Calculated properties

Crystal & System & Functional & Remark & Minimum segregation energy over all sites, relative to the most stable bulk Rh site (negative if bound) [eV] \\
\hline
Co at the Σ9 (114)[1-10] symmetric tilt grain boundary in fcc Rh & 0.82 solute atoms per nm² & DFT-PBEsol & the same calculation in r2SCAN missed its lab check & -0.18 \\